Calculated properties

Crystal  Space group  System  Theory  Result  measured
antifluorite Ca₂Si  -  -  DFT-HSE06  computed smallest direct band-gap energy Eg,dir 1.05 eV  Ca2Si (Pnma): band gap = 0.9 eV (298 K, from conductivity slope or optical absorption edge, not stated which)
Pb2InSbTe4  R-3m  -  r2SCAN+rVV10  net spin moment 0.0 μB/atom  -
AlVO4-type AlPO₄  -  -  a fit to the RPA's screening (on r2SCAN's bands)  screening parameter μ 1.47 Å⁻¹  -
cobalt gallium germanide Co₃GaGe₃  C2  -  DFT-r2SCAN  volume per atom 14 Å³ per atom  -
strontium tantalum oxide SrTa₃O₆  Immm  -  r2SCANh  volume per atom 12 Å³ per atom  -
manganese iridium silicide MnIrSi  P6̄2m  -  DFT-r2SCAN  shear modulus 96 GPa; Young's modulus 248 GPa  -
Cu2Co3O4  I-42m  -  r2SCAN+U  maximum local magnetic moment 2.51 Bohr magnetons; μ0M 0.00 T; ferromagnetic stabilization energy relative to the lowest competing magnetic order -25 meV per magnetic atom  -
cadmium titanium nitride Cd₂Ti₄N₃  P3̄m1  -  DFT-r2SCAN  formation energy per atom -1.4 eV atom⁻¹  -
CuPd2F6  Pbca  -  DFT-r2SCAN  volume per atom 12 Å³ per atom  -
calcium vanadium oxide Ca₄VO₅  R3̄m  -  DFT-r2SCAN  volume per atom 13 Å³ per atom  -
K₂SiB₆As  R3̄m  -  DFT-r2SCAN  formation energy per atom -0.1 eV atom⁻¹  -
Ni₆Ir intermetallic  C2  spin polarisation off  DFT-r2SCAN  D_calc 11.74 g/cc; cohesive energy per atom 4.93 eV atom⁻¹; N(EF) 2.103 per eV per atom  -